Calculated properties

PBEsol ΔSCF on r²SCAN geometries gives a complex of a silicon substitutional on gallium and a vacancy on the oxygen sublattice (SiGa–VO) in InGaZnO4 in P2/m (Ga and Zn ordered in rows, charge +1, on the O site with 2 Ga at 1.88 to 2.15 Å and 2 Zn at 1.97 Å, atom: O with 1 Si at 1.63 Å and 2 Zn at 2.05 to 2.06 Å, 1.6 Å from the defect) (remark: such values missed their lab check) an oxygen 1s core-electron binding energy minus its value at the same site in the defect-free lattice of 0.90 eV and an O 1s binding energy minus its site-averaged value in the defect-free lattice of 0.99 eV.